Calculated properties

With RPBE on r2SCAN+rVV10 geometries, we obtain for a shorted metal-ferroelectric-metal structure of Pca2_1 ZrO₂(111) with Ru(0001) as top and bottom electrodes (6 cation planes thick, hcp Ru strained to fit the film, abrupt single-domain model, polarization counted from cubic fluorite, with 1/2 O added and 1/2 H added for each outermost cation at its top interface) (remark: not checked against measurements) a ΔΦ_Bn (mean of top and bottom interfaces, up minus down polarization) of 0.07 eV and an energy difference between the two polarisation directions (upward minus downward) of -0.29 J m⁻².

Calculations on the reaction HCO* → CH* + O* on Si-terminated Mo3Si(110) precovered with 17.7 Si per nm² (1.35 nm² cell) with harmonic transition-state theory on RPBE//rev-vdW-DF2 (remark: the surface itself rearranges; the search may have missed a lower arrangement of the layer) yield a log10(k_1/s⁻¹), forward step, T = 200 °C of 7.1, a log10(k_1/s⁻¹), forward step, T = 300 °C of 8.2 and a log10(k_1/s⁻¹), forward step, T = 400 °C of 8.9.

With DD-PBE0 on HSE06 geometries, we obtain for a pair made of a B-for-C substitution and a Mg-for-Si substitution in 4H-SiC (4H polytype, charge 0, spin 1/2, on the hexagonal site of Si and the quasi-cubic site of C, about C1 symmetry, nucleus: Si with 4 C at 1.86 to 1.88 Å, 1.86 Å from the atom with the most spin) (remark: this charge is never the stable one) a spin-up minus spin-down electron count in the atom's Voronoi cell of 0.003 electrons.

With PBEsol on HSE06 geometries, we obtain for a pair made of a Ca-for-Ga substitution and a Zr-for-Ga substitution in monoclinic Ga₂O₃ (charge +1, spin 1/2, on the Ga site with 6 O at a mean 2.00 Å and the Ga site with 6 O at a mean 2.00 Å, about C1 symmetry, nucleus: Zr with 6 O at 1.96 to 2.18 Å, part of the defect, 5.15 Å from the atom with the most spin) a ⁹¹Zr quadrupole coupling constant C_Q of 11.6 MHz and a spin-up minus spin-down electron count in the atom's Voronoi cell of 0.000 electrons.

Calculations on gaseous MoCl5(OH) (name: pentachloro(hydroxo)molybdenum) with binary-encounter-Bethe (BEB) theory on G0W0 levels//ωB97X-D3(BJ) (remark: not checked against measurements) yield a maximum total electron ionization cross section σ_max of 24.2 Å² and an electron energy at the peak of the ionisation cross section of 70 eV.

With r2SCAN+rVV10, we obtain for InMe3 adsorbed on AlN(0001), with three F for every four top Al atoms (molecular adsorbate, areal density 1.00 nm⁻²) (remark: not checked against measurements; partly dissociated, with a bond stretched by over 18%; the slab has an unscreened polarization field; at best metastable, as a reacted form is lower in r2SCAN+rVV10; a bond of the surface opens) an adsorption energy, negative when adsorption is favourable of -2.63 eV.

With DD-PBE0 on HSE06 geometries, we obtain for a pair made of substitutional Mg and a monovacancy in diamond (C) (charge -2, spin 1, about D3d symmetry, nucleus: Mg with 6 C at 2.06 to 2.07 Å, part of the defect, 2.06 Å from the atom with the most spin) (remark: the isotropic part lacks core polarization) an isotropic HFCC of magnesium-25 of 9.35 MHz and an anisotropic ²⁵Mg hyperfine coupling constant b (A∥ = a + 2b) of -0.23 MHz.

With DFT-PBEsol, we obtain for diffusion of the interstitial B in bulk tetragonal WSi2 (remark: the same calculation in r2SCAN missed its lab check) a migration energy of 1.54 eV.

Calculations on [Y(C₂HO₄)(H₂O)₆]²⁺(aq) (square antiprismatic, singlet, ligand bound by 2 carboxyl O, protonated at carboxyl O; ligand, in any protonation state: oxalate) with ωB97M-V/SMD//B3LYP-D4 with no outer waters yield a WBI_min(Y–O_carboxyl) of 0.27, a largest yttrium–carboxyl oxygen Wiberg bond order of 0.37, a lowest Y–O(H2O) WBI of 0.31 and a largest Y–water Wiberg bond order of 0.33.

With DFT-r2SCAN, we obtain for interstitial O near the interface of amorphous ZrO2 on amorphous Al2O3 (4.3 Å into the amorphous ZrO2 from interface 1, bonded to 1 O + 2 Zr at charge +2, bonded to 3 Zr at charge -2) (remark: one site in one model; the glass itself may hold the carrier; includes a wider rearrangement of the stack; the defect moves or rebonds away from this site; its depth differs with its charge; the same calculation in HSE06 missed its lab check) a +2/0 CTL referenced to the VBM of amorphous ZrO₂ of 0.25 eV.

Calculations on the gas-phase ion-pair formation e⁻ + BCl2(NMe2) → BCl2⁻ + NMe2⁺ (rearranged) + e⁻ with B2GP-PLYP-D3(BJ)//ωB97X-D3(BJ) (remark: not checked against measurements) yield a thermochemical threshold E_th(0 K) of 9.85 eV.

With HSE06 on r2SCAN geometries, we obtain for F substituting for N at an a-type threading edge dislocation (TED) in GaN [P6₃mc, no. 186] (Burgers vector 1/3⟨11-20⟩, line along [0001], glide plane (1-100), core structure: 5/7 ring, one defect per 10.4 Å of line) (remark: the same calculation in r2SCAN missed its lab check in Si) a defect–dislocation binding energy (>0 attractive), Fermi level 51% up the band gap, core charge 0, bulk charge +2 of 2.50 eV and a defect–dislocation interaction energy at defect charge q = 0, with attraction counted as positive of 4.58 eV.

With ωB97M-V/SMD//B3LYP-D4 with no outer waters, we obtain for aqueous [Ru(C2H3N3)2(OH)(H2O)3]²⁺ (octahedral, doublet, ligand bound by 2 ring N, protonated at ring N ×2; ligand, in any protonation state: 1,2,4-triazole) a lowest Wiberg bond order from Ru to the ligand's ring N of 0.46, a highest Wiberg bond order from Ru to the ligand's ring N of 0.49, a Ru–OH Wiberg bond index of 0.78, a lowest Ru–O(H2O) WBI of 0.27 and a largest Ru–water Wiberg bond order of 0.29.

Calculations on a pair made of substitutional In and the O interstitial in diamond cubic Si (net magnetization 1 μB (q = 0), 0 μB (q = -1)) with DD-r2SCAN (remark: the pair isn't bound at some charges; from an extrapolated curve; such values missed their lab check) yield a Franck–Condon energy E_FC in final charge state 0, from the ground-state geometry of initial charge state -1 of 0.26 eV.

Calculations on the elementary step CH₂OH* → CH₂* + OH* on RuAl(110) with mixed Al/Ru termination with harmonic transition-state theory on r2SCAN+rVV10//rev-vdW-DF2 (remark: the same calculation in rev-vdW-DF2 missed its lab check on barriers; the slab's lower magnetic state isn't used) yield a log10(k_1/s⁻¹), forward step, T = 200 °C of 11.8, a log10(k_1/s⁻¹), forward step, T = 300 °C of 12.1, a log10(k_1/s⁻¹), forward step, T = 400 °C of 12.3 and a log10 of the backward rate constant in site⁻¹ s⁻¹ at 300 °C and unit coverages of 1.1.

Calculations on CCHCHCHC* → CHCHC* + CHC* on Rh(211) precovered with 5.6 O atoms/nm² (periodic surface cell of 1.07 square nanometres) with harmonic transition-state theory on RPBE//rev-vdW-DF2 (remark: the layer rearranges into a higher form than its reference, and a lower one may exist; the search may have missed a lower arrangement of the layer) yield a log10(k_1/s⁻¹), forward step, T = 200 °C of -3.6, a log10(k_1/s⁻¹), forward step, T = 300 °C of -0.6, a log10(k_1/s⁻¹), forward step, T = 400 °C of 1.5 and a log10 of the backward rate constant in site⁻¹ s⁻¹ at 300 °C and unit coverages of 3.7.

Calculations on inward migration of atomic nitrogen at the (100) surface of molybdenum (N at 1.3 at./nm², from its strongest binding site on the surface to its strongest within 2.15 Å below it) with RPBE on rescaled rev-vdW-DF2 geometries (remark: the same calculation in rev-vdW-DF2 missed its lab check; run without spin, though it may be magnetic) yield an overall activation barrier E_a (not ZPE-corrected) of 3.86 eV.

Calculations on the gas-phase ion-pair formation e⁻ + P(NEtMe)2(OH) → P(NEtMe)(OH)⁻ + NEtMe⁺ (rearranged) + e⁻ with ωB97M-V//ωB97X-D3(BJ) (remark: not checked against measurements) yield a thermochemical threshold E_th(0 K) of 7.70 eV.

Calculations on the reaction Se-Se + H2O → Se-OH + H-Se of one molecule with one Se-Se bond in amorphous As2Se3 (at one 2.36 Å bond picked for a low product, with the attacked Se bonded to 1 Se and 1 As, and the leaving Se to 1 Se and 1 As at an angle of 108° to the bond) with r2SCAN+rVV10 (remark: a learned potential made the glass; the highest of 2 saddles; a higher saddle may lie on the way) yield a theoretical band gap E_g at Γ for the transition structure of 1.07 eV.

With r2SCAN+rVV10, we obtain for the reaction H2 → H* + H* (dissociative adsorption) on bare cubic TaN(100), distorted (1.54 nm² cell) (remark: this method missed its lab check on barriers; its electronic state is in doubt; other bonds change too; the ideal slab's distortion is peculiar to this cell) a forward reaction barrier from the adsorbed state of 0.32 eV, an E_TS relative to separated reactants of 0.11 eV, a reverse activation energy of 1.29 eV and a max(E_j − E_i) over all states i and later states j of the reaction path of 0.32 eV.

Calculations on the aqueous cleavage of the Si-O bond of Si(OH)2-O in the ring Si(OH)2O(SiH2O)3 (a cluster model of SiO2) by HF (3 further explicit waters, etchant at 1 mol/L, associative path) with PBE0-D3(BJ)/SMD//B3LYP-D4 (remark: this method missed its lab check) yield a relative Gibbs free energy of TS1 (Si-F bond forming and 3 H transfers, 25 °C, separated reactants set to zero) of 61.8 kJ mol⁻¹, a Gibbs energy change from the separated reactants to the first intermediate (adduct) at 25 °C of 24.7 kJ mol⁻¹, a G(INT2, adduct) − G(separated reactants) at 25 °C of 40.6 kJ mol⁻¹, a free energy of the third activated complex (H transfer) relative to the sum of the individual reactant free energies at 25 °C of 45.3 kJ mol⁻¹ and an Int3 adduct free energy vs. free reactants (25 °C) of 49.2 kJ mol⁻¹.

With r2SCAN+rVV10, we obtain for a short-circuited bottom SrRuO₃(001) (SrO-terminated) / tetragonal P4mm BaTiO₃(001) / top Ir(001) capacitor (17 cation planes thick, ending in TiO2, cubic perovskite SrRuO3 and fcc Ir strained to fit the film, abrupt single-domain model, polarized away from the top interface, reached by spontaneous reversal from the opposite polarity, at the interface that the polarization points toward) (remark: not checked against measurements) an interfacial separation (outermost film cations to first electrode plane) of 1.87 Å, a vertical buckling in the electrode's terminating layer at the interface of 0.12 Å, an area-normalized Bader charge of the adjacent half-electrode of 0.47 e/nm², a Bader atomic charge averaged over the film's outermost O atoms of -1.32 e and a z(outermost O) − z(outermost cations) in the film (z pointing outward) of -0.09 Å.

Calculations on the reaction CH3OH* → CH2OH* + H* on Ru(0001) precovered with 5.9 CO per nm² (1.02 nm² cell) with rev-vdW-DF2 yield a TS C···H distance (bond cleavage) of 1.47 Å, a TS imaginary mode frequency with a frozen slab (absolute value) of 808 cm⁻¹, a net Bader charge of the adsorbate at the transition state of 0.01 e and a zero-point vibrational energy correction to the forward reaction barrier of -0.14 eV.

With ωB97M-V//ωB97X-D3(BJ), we obtain for the reactant complex of the gas-phase oxidative addition Cu(acac) + N2H4 → Cu(acac)(NH2)2 (singlet; acac: acetylacetonate) (remark: not checked against measurements) a H_rel (298 K, separated reactants as zero) of -118.5 kJ mol⁻¹.